First-principles data

Q: What does HSE06 ΔSCF on r2SCAN geometries give for a hydroxyl's O at interstitial H (charge -1; with two electrons trapped on metals) in In-Ga-Zn oxide (amorphous, 2:2:1 metal atomic ratio) (remark: a learned potential made the glass; some sites may ionize in a larger cell; some sites aren't minima in HSE06; some sites include a lasting rearrangement of the glass; most sites are probably less stable than at charge +1)?
A: The site-to-site variation (1σ) in the O 1s core-level shift across 32 sites is 0.51 eV.

Task: estimate the r2SCAN-D4//ωB97X-D3(BJ) result for dissociative ionization of gaseous VCl3(SH) by electron impact to give VCl3 + SH⁺ + 2 e⁻ (remark: not checked against measurements).
Answer: thermodynamic threshold (T = 0 K) 13.00 eV

Q: What does B2GP-PLYP-D3(BJ)//ωB97X-D3(BJ) give for the electron-impact fragmentation of GaH2(NH2) gas into the cation GaH(NH2)⁺ and the atomic anion H⁻ (remark: not checked against measurements)?
A: The thermodynamic threshold (T = 0 K) is 9.66 eV.

Q: What does r2SCAN-D4/SMD//B3LYP-D4 give for Si-Ge scission by HF with HOAc (aqueous, SiGe modeled as the cluster Si(GeH3)(OH)2-GeH3) (associative reaction path, 1 M etchant as a preformed complex, 3 added explicit waters) (remark: this method missed its lab check)?
A: The complexation free energy at 25 °C (reactant complex minus separated reactants) is 10.4 kJ mol⁻¹, the first transition-state free energy with respect to infinitely separated reactants (silicon–fluorine bond formation and hydrogen transfer, 25 °C) is 41.6 kJ mol⁻¹, the ΔG(INT1, adduct) at 25 °C relative to separated reactants is 35.3 kJ mol⁻¹, the Gibbs free energy of TS2 (Si–Ge bond cleavage) relative to the separated reactants at 25 °C is 48.2 kJ mol⁻¹, the Gibbs free energy change at 25 °C from the separated reactants to the second intermediate, with the bond broken and a new group bonded to the central atom is 30.5 kJ mol⁻¹ and the free energy of the third transition state (2 hydrogen transfers) relative to the isolated reactants at 25 °C is 26.6 kJ mol⁻¹.

Q: What does DFT (PBEsol) give for scandium-doped Hf0.5Zr0.5O2 in the polar Pca2_1 phase, Sc on 6.25% of cation sites with compensating V_O on 1.56% of O sites ((111) film, -3% biaxial strain, one Hf15Zr15Sc2O63 SQS, lowest-barrier unconstrained switching path found, 32 f.u.) (remark: not checked against measurements; the path passes a structure below both polar states; its saddle is one of uniform reversal)?
A: The ferroelectric switching energy barrier is 14.4 meV per formula unit.

Q: What does LAK on r2SCAN geometries give for GaAs (F-43m) with Si on 3.7% of the As sites (8.1×10²⁰ cm⁻³) (periodic array of neutral dopants, at the undoped r2SCAN lattice, no spin-orbit coupling) (remark: not checked against measurements)?
A: The dopant scattering strength for holes 0.34 eV from the band edge at scattering vector 0.64 Å⁻¹, as rms matrix element times cell volume is 45 eV Å³.

Task: estimate the CCSD(T)//ωB97X-D3(BJ) result for ion-pair production in the gas phase (e + WF(OH) → WF⁺ + OH⁻ + e) (remark: not checked against measurements; a ground state's spin is unsure).
Answer: thermodynamic threshold (T = 0 K) 11.64 eV

Q: What does optB88-vdW//r2SCAN+rVV10 give for the reaction [C4H9S]* + Ru(tmm)(CO)3 → [C4H9S]Ru(tmm)(CO)2* + CO (Ru(tmm)(CO)3 = tricarbonyl(trimethylenemethane)ruthenium) at a full inhibitor layer of butanethiol (bound by BuSH → C4H9S* + H*; 5.1 per nm²), less one molecule per cell, on bare C54-TiSi2(001) (1.57 nm² cell) (remark: not checked against measurements; other bonds change too; the slab has a lower form)?
A: The adsorbed-product state energy with respect to the isolated reactants is 0.92 eV and the ΔE_r for non-interacting reactants going to non-interacting products is 0.75 eV.

Q: What does B2GP-PLYP-D3(BJ)//ωB97X-D3(BJ) give for the gas-phase dissociative ionization e⁻ + LaCl2(OMe) → LaCl(OMe)⁺ + Cl + 2 e⁻ (remark: not checked against measurements)?
A: The thermodynamic threshold (T = 0 K) is 10.59 eV.

Q: What does ωB97M-V//ωB97X-D3(BJ) give for the gas-phase dissociative electron attachment e⁻ + nBuNH2 → CH3CH2CH2CH2NH⁻ + H (parent molecule: butylamine) (remark: not checked against measurements)?
A: The thermodynamic threshold (T = 0 K) is 3.57 eV.

Q: What does a collision-limit estimate on PBE0-D3(BJ) with Lindemann falloff give for the gas-phase reaction Rh(MeCp)(chd) → Rh(cyclo[CH2CHCHCHCHCH])(MeCp) + H (chd: 1,3-cyclohexadiene) (remark: not checked against measurements)?
A: The upper-limit log10 k (k in s⁻¹) at 300 °C with 100 Pa of N2 as bath gas is -13.1.

Q: What does r2SCAN+rVV10 give for HI adsorbed on the clean TiN(100) surface (coverage 0.86 × 10¹⁴ cm⁻², molecular state) (remark: this method missed its lab check; the program warned about an electronic state; at best metastable, as a reacted form is lower in r2SCAN+rVV10)?
A: The E_ads (negative for stable adsorption) is -0.43 eV.